Formula	Symmetry	Method	Remark	Result
cesium potassium lead oxide (Cs3KPb4O6)	#146	HSE06	-	hole effective mass (harmonic mean over directions) 0.398 mₑ; arithmetic mean of the Voigt and Reuss shear moduli 9.67 GPa; Hill Young's modulus EH 24.45 GPa; frequency of the highest optical mode at Γ in the computed cell 594.0 1/cm; ΔH_mix relative to K2Pb2O3 (I213) and Cs2Pb2O3 (I213) 9.298 meV/atom; Poisson's ratio νH in the Hill approximation 0.264
Sb2SO6	C2/c	LDA	doubtful: it relaxed to a cell whose proportions differ from the given one's by over 8%	hole effective mass (harmonic mean over directions) 1.285 mₑ
CuOTeY	#129	HISS	doubtful	hole effective mass (harmonic mean over directions) 0.428 mₑ
rubidium gallium telluride (RbGaTe2)	#140	BEEF-vdW	-	hole effective mass (harmonic mean over directions) 0.723 mₑ
Ga2AlNP2	I-4m2	PBEsol+D3(BJ)	-	hole effective mass (harmonic mean over directions) 0.261 mₑ
Ga2Ge2O7	#12	LDA	-	hole effective mass (harmonic mean over directions) 1.738 mₑ
magnesium cadmium oxide (Mg3CdO4)	#65	r2SCAN+D3(BJ)-ATM	doubtful	hole effective mass (harmonic mean over directions) 1.367 mₑ
Cd3FI2P	#6	PBEsol	doubtful	hole effective mass (harmonic mean over directions) 0.298 mₑ
InKP2S6	#44	MS2	-	hole effective mass (harmonic mean over directions) 0.828 mₑ
Br6Cu2Te	#148	LDA	-	hole effective mass (harmonic mean over directions) 2.012 mₑ
LuH2Br	R-3m	rVV10	-	hole effective mass (harmonic mean over directions) 0.259 mₑ; arithmetic mean of the Voigt and Reuss shear moduli 24.27 GPa; Hill Young's modulus EH 61.34 GPa; elastic tensor component C11 134.0 GPa; elastic tensor component C12 37.72 GPa
Pb4S4SeZn	#160	AM05	-	hole effective mass (harmonic mean over directions) 0.770 mₑ
Au3PS4	#31	r2SCAN	doubtful: it relaxed to a cell whose proportions differ from the given one's by over 8%	hole effective mass (harmonic mean over directions) 1.551 mₑ
cesium zinc phosphide (CsZnP)	#187	PBEsol	-	hole effective mass (harmonic mean over directions) 0.241 mₑ; arithmetic mean of the Voigt and Reuss shear moduli 25.14 GPa; Hill Young's modulus EH 61.95 GPa; elastic tensor component C11 99.62 GPa; elastic tensor component C12 30.37 GPa
Mo4S7Se	#8	rVV10	-	hole effective mass (harmonic mean over directions) 0.798 mₑ; arithmetic mean of the Voigt and Reuss shear moduli 34.90 GPa; Hill Young's modulus EH 86.74 GPa; Poisson's ratio νH in the Hill approximation 0.243
CdGe2MgP4	#82	r2SCAN+SOC	-	hole effective mass (harmonic mean over directions) 0.282 mₑ
bismuth aluminum selenide (BiAlSe3)	#160	r2SCAN+rVV10	-	hole effective mass (harmonic mean over directions) 0.514 mₑ
Cu2AgVTe4	P-42m	LDA	-	hole effective mass (harmonic mean over directions) 0.375 mₑ; arithmetic mean of the Voigt and Reuss shear moduli 17.78 GPa; Hill Young's modulus EH 45.59 GPa; frequency of the highest optical mode at Γ in the computed cell 286.3 1/cm; Poisson's ratio νH in the Hill approximation 0.282; longitudinal sound speed in the polycrystalline material 2.982 km/s
Ca4Mg2STe5	#12	EV93	-	hole effective mass (harmonic mean over directions) 0.439 mₑ
Ba2S3Se5Sr2Ti2	#1	r2SCAN+SOC	doubtful	hole effective mass (harmonic mean over directions) 1.227 mₑ
LuNa2S3ScSe	#6	PBEsol	-	hole effective mass (harmonic mean over directions) 0.461 mₑ; arithmetic mean of the Voigt and Reuss shear moduli 33.52 GPa; Hill Young's modulus EH 82.41 GPa; Poisson's ratio νH in the Hill approximation 0.229; longitudinal sound speed in the polycrystalline material 4.688 km/s
yttrium lutetium oxide (Y3LuO6)	#156	PBEsol	-	hole effective mass (harmonic mean over directions) 0.914 mₑ; arithmetic mean of the Voigt and Reuss shear moduli 49.75 GPa; Hill Young's modulus EH 134.7 GPa; elastic tensor component C11 261.7 GPa; elastic tensor component C12 152.4 GPa
NaAsS2	C2/c	r2SCAN	-	hole effective mass (harmonic mean over directions) 1.054 mₑ; arithmetic mean of the Voigt and Reuss shear moduli 15.74 GPa; Hill Young's modulus EH 39.47 GPa; Poisson's ratio νH in the Hill approximation 0.254; longitudinal sound speed in the polycrystalline material 4.005 km/s
barium tin sulfide (BaSnS3)	#12	HSE06	doubtful	hole effective mass (harmonic mean over directions) 0.618 mₑ
Cl3P	#173	r2SCAN+D3(BJ)	doubtful	hole effective mass (harmonic mean over directions) 2.985 mₑ
YInCO	R-3m	SOGGA	-	hole effective mass (harmonic mean over directions) 0.250 mₑ
Ca6S2SeTe3	#5	r2SCAN	-	hole effective mass (harmonic mean over directions) 0.405 mₑ; frequency of the highest optical mode at Γ in the computed cell 250.6 1/cm; ΔH_mix relative to Ca6SeTe5 (C2/m) and Ca6SeS5 (C2/m) 44.38 meV/atom
Sr2NF	R-3m	mBJ	doubtful	hole effective mass (harmonic mean over directions) 4.481 mₑ
barium lithium nitride (BaLiN)	#107	OFR2	-	hole effective mass (harmonic mean over directions) 0.754 mₑ
Na2SnCl5F	Cm	r2SCAN+D3(BJ)-ATM	-	hole effective mass (harmonic mean over directions) 4.836 mₑ; frequency of the highest optical mode at Γ in the computed cell 455.6 1/cm
K4O3Pd2S3	#8	r2SCAN+rVV10	doubtful	hole effective mass (harmonic mean over directions) 2.783 mₑ
cesium sodium sulfide (CsNaS)	#187	r2SCAN	-	hole effective mass (harmonic mean over directions) 0.893 mₑ